First-principles data

compound, symmetry, case, theory, result
TiCoNi2Ge2, P4mm, -, PBEsol, electronic DOS in a window of about ±0.2 eV centered on the Fermi energy 1.125 states/eV per atom; degree of spin polarisation around E_F -25.02 %; maximum atom-resolved spin moment 0.985 Bohr magnetons
AgAlSe₂ (silver aluminum diselenide), "R3m, No. 160", -, vdW-DF-cx, electronic DOS in a window of about ±0.2 eV centered on the Fermi energy 0.147 states/eV per atom
Mo₃Se₄Te₂, "Cm, No. 8", P = 4.5 GPa, rev-vdW-DF2, electronic DOS in a window of about ±0.2 eV centered on the Fermi energy 0.596 states/eV per atom
Hf2Ru3N5, I4/mmm, -, SCAN, electronic DOS in a window of about ±0.2 eV centered on the Fermi energy 0.346 states/eV per atom; degree of spin polarisation around E_F -48.55 %; maximum atom-resolved spin moment 1.074 Bohr magnetons
Co₃O₆Rb, "C2/m, No. 12", "+2% (010) biaxial strain, out-of-plane dimension fixed", BEEF-vdW, electronic DOS in a window of about ±0.2 eV centered on the Fermi energy 0.658 states/eV per atom; degree of spin polarisation around E_F -91.16 %; maximum atom-resolved spin moment 0.536 Bohr magnetons
Cu₂Se₄Si, "I4̄2m, No. 121", -, PBEsol, electronic DOS in a window of about ±0.2 eV centered on the Fermi energy 0.731 states/eV per atom
GaLaNPt, "P4/nmm, No. 129", -, HSE06, electronic DOS in a window of about ±0.2 eV centered on the Fermi energy 0.227 states/eV per atom
Ti2O, P42/mnm, on the lattice of Zr2O, HSE06, electronic DOS in a window of about ±0.2 eV centered on the Fermi energy 0.599 states/eV per atom
Co₂In₃, "P3̄m1, No. 164", -, r2SCAN, electronic DOS in a window of about ±0.2 eV centered on the Fermi energy 0.590 states/eV per atom; degree of spin polarisation around E_F -52.64 %; maximum atom-resolved spin moment 1.187 Bohr magnetons
InNbRuSc, "P4mm, No. 99", [100] axis strained uniaxially by -0.8%, LAK, electronic DOS in a window of about ±0.2 eV centered on the Fermi energy 0.722 states/eV per atom; Fermi velocity averaged over the Fermi surface 2.557 10⁵ m/s
C₂CuV₅, "Immm, No. 71", fixed V₅AuC₂ cell, PBEsol, electronic DOS in a window of about ±0.2 eV centered on the Fermi energy 0.788 states/eV per atom
Mo₃Nb₂, "C2/m, No. 12", -, r2SCAN, electronic DOS in a window of about ±0.2 eV centered on the Fermi energy 0.553 states/eV per atom
C₂InSnTi₄, "P6̄m2, No. 187", -, WC, electronic DOS in a window of about ±0.2 eV centered on the Fermi energy 0.382 states/eV per atom
OPbSn₃, "Cmcm, No. 63", -, AM05, electronic DOS in a window of about ±0.2 eV centered on the Fermi energy 0.428 states/eV per atom
IrGe, Pnma, at 9 GPa, LDA, electronic DOS in a window of about ±0.2 eV centered on the Fermi energy 0.515 states/eV per atom
Pt2NiCuAl6, Amm2, -, LDA, electronic DOS in a window of about ±0.2 eV centered on the Fermi energy 0.251 states/eV per atom